Computed values

SrMgAsF (P4/nmm); HSE06 hybrid DFT; electronic contribution to the dielectric constant 5.54; refractive index n 2.35; birefringence δ 0.398; below-gap reflectance 0.163; α_e 11.9 Å³ per formula unit
LaIrSi-type BaPtAs; r2SCAN+rVV10; F_vib(50 K) 21 meV/atom; F_vib(100 K) 14 meV/atom; F_vib(200 K) -14 meV/atom; F_vib(298 K) -54 meV/atom; F_vib(600 K) -219 meV/atom; F_vib(1000 K) -497 meV/atom